Calculated properties

Compound & Symmetry & System & experimental value & Theory & Remark & Result \\
\hline
rhombohedral W$_{3}$Mo$_{3}$Co$_{7}$ & R3m, No. 160 & - & - & MACE-MPA-0 (machine-learned potential) & - & elastic stiffness c44 84.89 GPa \\
Ru4RhCoAl6 & P4mm & +2.25% biaxial strain in the (001) plane & - & DFT-r2SCAN & - & energy relative to the unstrained structure 15.92 meV/atom; average in-plane normal stress (+ tensile, − compressive) 8.181 GPa \\
monoclinic Co$_{2}$PdFe & P2$_{1}$/m, No. 11 & (001) in-plane biaxial strain of -1.5% & - & DFT-PBEsol & - & distance from iron to the furthest atom in its first coordination sphere 2.614 Å; strain perpendicular to the (001) plane 2.361 % \\
monoclinic HfO2 & P21/c & -0.75% biaxial strain in the (001) plane & - & DFT-PBE & - & distance from hafnium to the furthest atom in its first coordination sphere 2.265 Å; strain perpendicular to the (001) plane 0.692 % \\
In3GaTeSe3 & P3m1 & - & - & PBE+D3(BJ) & - & atomic volume 29.5 Å^3/atom \\
orthorhombic HfZrSi$_{2}$O$_{8}$ & Pmmm, No. 47 & - & - & DFT-PBE & - & atomic volume 10.8 Å^3/atom \\
monoclinic Al$_{2}$Se$_{3}$ & Cc, No. 9 & - & band gap 3.1 eV (α, monoclinic) & GW (G0W0@PBE) & - & calculated band gap 3.17 eV \\
magnetite (Fe$_{3}$O$_{4}$) & - & +2.4% (001) biaxial strain, out-of-plane dimension fixed & unstrained Fe3O4 (Fd-3m): ordered moment 3.82 μB (single crystal, for Fe, 298 K, A (tetrahedral) site, 1.2% Ti, room temperature uncertain) & DFT-PBE & not the ground state & maximum site-projected spin moment 3.942 Bohr magnetons; energy relative to the unstrained structure 10.34 meV/atom; average in-plane normal stress (+ tensile, − compressive) 7.029 GPa \\
tetragonal TiSiO$_{4}$ & P$\bar{4}$2$_{1}$m, No. 113 & - & - & WC & - & electron effective mass m* 2.07 mₑ \\
wurtzite AlN & P63mc & +0.75% uniaxial strain along [11-20] & - & DFT-PBE & - & energy relative to the unstrained structure 0.567 meV/atom; applied uniaxial stress (σ > 0 for tension) 2.316 GPa \\
Ti$_{3}$C$_{2}$Si MAX phase & - & - & a = 3.06, c = 17.69 Å, density 4.51 g/cm³ (ceramic, bulk density, near fully dense, minor TiC and TiSi2, immersion) & DFT-PBE & - & length of lattice vector a 3.073 Å; lattice parameter c 17.73 Å; mass per unit volume 4.482 g cm⁻³; avg. NN distance r$_{NN}$ 2.210 Å \\
orthorhombic Sn$_{2}$GeSiO$_{8}$ & Cmmm, No. 65 & - & - & DFT-PBEsol & - & hole eff. mass (directional harmonic avg.) 1.362 mₑ; isotropic shear modulus μ (Hill approximation) 116.6 GPa; modulus of elasticity (Hill average) 298.4 GPa; Hill-averaged Poisson ratio 0.280; longitudinal sound velocity v$_{l}$ (polycrystalline) 7.826 km/s \\